Simulation summary

r2SCAN with HSE06 band edges run on YF3 [No. 176], S dopant on a F site (S_F) (remark: further charges may be stable) finished: transition level ε(+3/+2) measured from the VBM = 2.66 eV, transition level ε(+3/+2) measured down from the CBM = 7.77 eV, transition level ε(+2/+1) measured from the VBM = 3.23 eV, transition level ε(+2/+1) measured down from the CBM = 7.20 eV, transition level ε(+1/0) measured from the VBM = 4.10 eV, transition level ε(+1/0) measured down from the CBM = 6.33 eV
DFT-r2SCAN run on La2O3 [P-3m1], N migration by the vacancy mechanism, hexagonal, on O's site, paired with a vacancy of O, charge +1 finished: migration energy barrier E_m parallel to the (0 0 1) plane = 0.72 eV, energy of the highest saddle point for an impurity jump = 0.65 eV, upper bound for the barrier height of long-range 3-D migration = 0.88 eV